GGA-PBEsol gives scandium monosilicide (ScSi) (Pnma, #62) a density of states within about 0.4 eV of the Fermi energy of 0.513 states/eV per atom. HSE gives a (100)-oriented surface of MoNi8 (I4/mmm, #139) (3.7 Å film) a net magnetization of 0.69 Bohr magnetons per atom. SOGGA gives a neutral vacancy on the Se sublattice (VSe) (site 3 of 5) in ordered Sn0.125Ge0.875Se0.875Te0.125 (Pmm2, #25) (32-atom cell) a total magnetization of the cell of 0.000 μ_B and a maximum site-projected spin moment of 0.000 μ_B. rVV10 predicts that In2Sb2Te5S (Cm) has a density of states within about 0.4 eV of the Fermi energy of 0.245 states/eV per atom, a max. Γ phonon freq. (computed cell) of 209.5 cm-1 and an alloy formation enthalpy from the P3m1 parent compounds InSbS3 and InSbTe3 of 11.55 meV/atom. r²SCAN+D3(BJ) gives Hf substituting for Nb in fergusonite LaNbO4 (C2/c) (1 in 4) a substitutional energy of 0.91 eV. When TaAl3 (I4/mmm) is measured, a = 5.433 Å (D0_22, enlarged cell, a is sqrt2 times conventional). r²SCAN gives D022 tantalum trialuminide a cell parameter a of 3.836 Å and a c lattice constant of 8.506 Å. LDA gives a neutral vacancy on the Al sublattice (VAl) in Ca2RhAl3 (R-3m, #166) (24-atom cell) a density of states within about 0.4 eV of the Fermi energy of 0.553 states/eV per atom. GGA-PBEsol predicts that a (100) surface slab of CaMn2NP (about 7 Å thick (on the ordered crystal's own axes), with Zn for the outermost Mn) has a density of states within about 0.2 eV of the Fermi energy of 0.644 states/eV per atom, a spin polarization around the Fermi energy of -11.05 % and a maximum site-projected spin moment of 0.563 μ_B. GGA-PBEsol gives YHo2Cs3Se6 (C2/m, #12) (remark: not the ground state) a formation energy of -1.71 eV atom⁻¹. r²SCAN-L predicts that YCu2As2 (P-3m1) has a theoretical bandgap of 0.00 eV. HISS predicts that Ti replacing Sc (TiSc) (next to 12 Al, 3 La and 1 Sc) in LaSc3Al8 (Cm, #8) (1 in 9) has a density of states within about 0.4 eV of the Fermi energy of 0.411 states/eV per atom. HSE gives a (11-20)-oriented surface of AuAg4In (P3m1, #156) (7.4 Å film) an E_vac − E_F of 4.15 eV. HSE predicts that a (11-20)-oriented surface of SrTiSn3 (P63/mmc, #194) (3.5 Å film) has an E_vac − E_F of 4.37 eV. r²SCAN predicts that the (11-20) surface of TiWN2 (P3m1) (4.6 Å film) has an E_surf of 1.38 J/m2. r²SCAN predicts that a (110)-oriented surface of ScAu2Si (Cmcm, #63) (11.1 Å film) has an E_vac − E_F of 4.80 eV. GGA-PBEsol predicts that a neutral vacancy on the Ru sublattice (VRu) in Y5RuIn4 (P4/mmm, #123) (40-atom cell) has a density of states within about 0.4 eV of the Fermi energy of 0.654 states/eV per atom. PET-OMAD-S (machine-learned potential) predicts that Cd substituting for Ta in TaPd2 (Immm) (1 in 9) has a substitutional energy of 0.99 eV. r²SCAN+D4 gives the (100) surface of Zn2GaNO2 (Cmc21) (14.4 Å film) an ionisation energy of 5.74 eV. PET-OMAD-S (machine-learned potential) predicts that neutral In on the Cu site (InCu) in TiPdCuIn (F-43m, #216) (32-atom cell, from the pure elements) has an E_f of 0.88 eV. GGA-PBEsol gives Y2AuP2O (C2/m) a density of states within about 0.4 eV of the Fermi energy of 0.110 states/eV per atom. BEEF-vdW predicts that the (111) surface of HoIn3 (Pm-3m) (5.3 Å film) has a net magnetization of 0.85 Bohr magnetons per atom. optB88-vdW gives PdTeSe (P21/m) a density of states within about 0.4 eV of the Fermi energy of 0.445 states/eV per atom. LDA predicts that Ag4CuNiAl2Te8 (C2, #5) has a density of states within about 0.4 eV of the Fermi energy of 0.594 states/eV per atom. HSE gives Co replacing Rh (CoRh) (12-fold site) in LaSc2Rh9 (C2/m, #12) (1 in 27) (remark: doubtful: it includes the strain energy of another functional's geometry) a substitutional energy of 0.03 eV.